formula & case & functional & remark & result \\
\hline
clean 4H-SiC(11-20) surface & Cl atom (bonded to Si of the surface) of reacted SiCl4 (split into Cl3Si (on C and Si) and Cl (on Si)), adsorbate coverage of 0.93 per nm² & r2SCAN+rVV10 & other products may be lower & r(Cl_ads–Si_surf) 2.07 Å; perpendicular height above the outermost heavy atom of the adsorbate-free substrate 1.8 Å \\
bare Ir(111) & Cl atom (bonded to Si) of intact adsorbed SiMe2Cl2, coverage 0.98 per nm² & r2SCAN+rVV10 & at best metastable, as a reacted form is lower & Cl-Si bond distance 2.05 Å; perpendicular height above the outermost heavy atom of the adsorbate-free substrate 5.8 Å \\
hydroxylated α-Al2O3(0001), with 15.3 bridging OH per nm² & Cl atom (in Cl4Si2; bonded to Si; accepting an H bond from O; one of 3 alike) of the adsorbed product of the step O-H* + O-Si(SiCl3)Cl2* → (O)2Si(SiCl3)Cl* + HCl (earlier: Si2Cl6 binds at O-H and loses Cl as HCl; SiCl3 = trichlorosilyl), coverage 0.73 per nm² & r2SCAN+rVV10 & the product may have lower forms & Cl-Si bond distance 2.07 Å; accepted H-bond length (H···acceptor, O donor) 2.45 Å; perpendicular height above the outermost heavy atom of the adsorbate-free substrate 2.9 Å \\
bare AlN(10-10) & Cl atom (in Cl4Si2; bonded to Si, and to Al of the surface; one of 2 alike) of reacted Si2Cl6 (split into Cl4Si2 (on Al and N) and 2 × Cl (on Al)), coverage 1.08 per nm² & r2SCAN+rVV10 & other products may be lower & Cl-Si bond distance 2.15 Å; r(Cl_ads–Al_surf) 2.36 Å; perpendicular height above the outermost heavy atom of the adsorbate-free substrate 2.1 Å \\